* MgPd2Si (space group #62): r²SCAN formation energy -0.67 eV/atom
* FePt5Ga2 (space group #65): r²SCAN formation energy -0.50 eV/atom
* chalcopyrite zinc silicon diphosphide (space group #122): r²SCAN formation energy -0.40 eV/atom [expt.: formation enthalpy -123.9 kJ/mol, or -0.321 eV/atom]
* Ba3O (space group Cmme): r²SCAN+rVV10 formation energy -1.36 eV/atom
* BaTaSe3 (space group #194): r²SCAN+rVV10 formation energy -1.53 eV/atom
* BaMg28Cd2ZnO32 (space group I4/mmm): HSE06 formation energy -2.54 eV/atom
* tetragonal pentatungsten trisilicide: r²SCAN formation energy -0.16 eV/atom [expt.: formation enthalpy -170 kJ/mol, or -0.22 eV/atom]
* PaTc2Al (space group #225): r²SCAN formation energy -0.38 eV/atom
* La7YNb24O72 (space group #1): r²SCAN formation energy -3.12 eV/atom
* CaGaGe (space group P63/mmc): r²SCAN formation energy -0.62 eV/atom
* Na2ThCl6 (space group #136): HSE06 formation energy -2.19 eV/atom
* HoCu2Ge2 (space group I4/mmm): r²SCAN formation energy -0.54 eV/atom